Q: What does DFT-r2SCAN give for the (110) Gd$_7$AlTaV$_7$O$_{32}$ surface (Fmm2)?
A: The specific surface energy is 1.77 J m⁻².

Q: What does RPBE give for the (010) surface of NiCu5SnGe (Pm)?
A: The RPBE adsorption energy of H is -0.34 eV.

Task: estimate the r2SCAN0 result for Sr7Pt8GaOF47 (P1).
Answer: E$_f$ -2.58 eV/atom

Q: What does r2SCAN+U give for Cm$_2$MoO$_6$ (P2/c)?
A: The shear elastic modulus is 59 GPa and the E-modulus is 154 GPa.

Task: estimate the r2SCAN+rVV10 result for Ni$_3$Al$_2$GeSe$_4$ (P6$_3$/mmc).
Answer: E$_f$ -0.47 eV/atom

Q: What does DFT-r2SCAN give for the (111) surface of BeZnP4 (P43) (remark: may be polar)?
A: The specific surface energy is 0.96 J m⁻².

Task: estimate the DFT-r2SCAN result for KNbN2 (Pna21).
Answer: bulk modulus B$_0$ 58 GPa

Task: estimate the PBE0 result for NaBa$_{31}$O$_{31}$Br (I4mm).
Answer: E$_f$ -2.54 eV/atom

Task: estimate the r2SCAN+rVV10 result for Pb2MgZn7Sn2O8 (P1).
Answer: density ρ 6.79 g/cc, E$_{hull}$ (compound itself excluded from the hull) 131 meV atom⁻¹, E$_{coh}$ 3.81 eV/atom and total DOS at the Fermi energy 0.11 per eV per atom

Task: estimate the DFT-r2SCAN result for LiFeIr$_3$Al (Amm2).
Answer: average volume per atom 12.9 Å3/atom

Q: What does DFT-r2SCAN give for CaHf7O15 (P1)?
A: The shear elastic modulus is 85 GPa and the E-modulus is 221 GPa.

Task: estimate the DFT-r2SCAN result for ThV2Si2N (P4/mmm).
Answer: shear elastic modulus 117 GPa and E-modulus 281 GPa

Task: estimate the DFT-r2SCAN result for Zr$_4$NbN$_5$ (I4/mmm).
Answer: bulk modulus B$_0$ 271 GPa

Task: estimate the DFT-r2SCAN result for Ta$_{10}$MoB$_4$C$_9$ (P-3m1).
Answer: total magnetic moment per atom 0.00 μB/atom

Task: estimate the DFT-r2SCAN result for the (012) surface of SrRhGa4 (Pmma).
Answer: specific surface energy 0.96 J m⁻²

Q: What does DFT-PBEsol give for the (21-31) surface of CaRh2Zn3 (P6/mmm)?
A: The specific surface energy is 1.45 J m⁻².

Q: What does r2SCAN+rVV10 give for Nb3I6F (Cmce)?
A: The average volume per atom is 33.9 Å3/atom.

Q: What does r2SCAN (on a learned potential's structures, which DFT didn't relax again where its forces were small, with any size correction from that potential's own relaxations) give for Si$_{39}$C$_{41}$ (I-4) (ion: Cu, by: interstitial, directions: 1)?
A: The E$_m$ (Cu_i, lowest-barrier path) is 2.57 eV.

Q: What does DFT-r2SCAN give for the (10-14) UZrC$_2$ surface (R-3m) (remark: on (10−14), N next to U, H to C)?
A: The DFT-r2SCAN energy of side-by-side NH$_3$ dissociation products is -1.26 eV.

Task: estimate the rev-vdW-DF2 result for indium monoxide (I4/mmm).
Answer: E$_f$ -1.33 eV/atom

Q: What does DFT-r2SCAN give for SrScIr (P4/nmm)?
A: The E$_f$ is -0.64 eV/atom.

Q: What does DFT-r2SCAN give for the (001) sodium hafnate surface (C2/m)?
A: The specific surface energy is 1.07 J m⁻².

Q: What does r2SCAN+U give for Ca$_4$NiCo$_3$Si$_8$O$_{24}$ (P1)?
A: The total magnetic moment per atom is 0.00 μB/atom.

Task: estimate the DFT-r2SCAN result for the (01-1) Be$_8$Ge$_8$BiP$_{15}$ surface (P1).
Answer: specific surface energy 1.00 J m⁻²

Task: estimate the r2SCAN+rVV10 result for wurtzite-stannite Ag$_2$HgSnSe$_4$.
Answer: bulk modulus B$_0$ 45 GPa

Task: estimate the r2SCAN+U+rVV10 result for Cr$_4$O$_5$F$_2$ (C2/c).
Answer: maximum local magnetic moment 2.36 μB, magnetisation μ$_{0M}$ 0.00 T and energy advantage of parallel spin alignment over the best alternative arrangement -61.3 meV per magnetic atom

Q: What does DFT-r2SCAN give for the (40-1) Ta$_2$NbW$_5$Os surface (C2/m)?
A: The specific surface energy is 3.32 J m⁻².

Q: What does r2SCAN+rVV10 give for CuGa$_4$As$_3$Te$_2$ (I-4m2)?
A: The density ρ is 5.64 g/cc, the E$_{hull}$ (compound itself excluded from the hull) is 15 meV atom⁻¹ and the E$_{coh}$ is 3.41 eV/atom.

Task: estimate the DFT-r2SCAN result for NaAgAu$_2$Ti$_2$O$_6$ (C2).
Answer: average volume per atom 12.9 Å3/atom

Q: What does DFT-r2SCAN give for lanthanum orthotellurate (P321)?
A: The total magnetic moment per atom is 0.00 μB/atom.

Q: What does DFT-r2SCAN give for Ag$_{37}$Bi$_2$ (C2/m)?
A: The average volume per atom is 18.1 Å3/atom.

Q: What does r2SCAN+U give for CaMnFeO$_4$ (Pnma)?
A: The density ρ is 4.75 g/cc.